Computed values

Compound, Functional, Molybdenum-chlorine distance in the activated complex (bond being broken) [Å], "Imaginary frequency of the transition state (magnitude, rigid slab) [1/cm]", net QTAIM charge on the adsorbate in the transition state [e], ZPVE correction to the forward barrier height [eV]
MoCl₄* → MoCl₃* + Cl* on the Mo/Si-terminated (110) surface of tetragonal MoSi₂, rev-vdW-DF2, 3.41, 86, -1.38, -0.02